First-principles data

Formula  Symmetry  Theory  Result
Au5Ga2Sn2  C2/m  r2SCAN  average QTAIM atomic volume of Au 24.6 Å³; average QTAIM atomic volume of Ga 14.7 Å³; average QTAIM atomic volume of Sn 21.2 Å³
ZnFeSiO4  Cmcm  r2SCAN+U  average QTAIM atomic volume of Zn 10.2 Å³; average QTAIM atomic volume of Fe 9.5 Å³; average QTAIM atomic volume of Si 2.8 Å³; average QTAIM atomic volume of O 13.1 Å³
orthorhombic Ti4CuO2  Cmcm  r2SCAN  average QTAIM atomic volume of Ti 10.9 Å³; average QTAIM atomic volume of Cu 20.0 Å³; average QTAIM atomic volume of O 10.2 Å³
tetragonal tetrapotassium decachloro-μ-oxodiruthenate (K4Ru2OCl10)  I4/mmm  r2SCAN+rVV10  average QTAIM atomic volume of K 20.4 Å³; average QTAIM atomic volume of Ru 12.2 Å³; average QTAIM atomic volume of O 11.9 Å³; average QTAIM atomic volume of Cl 29.0 Å³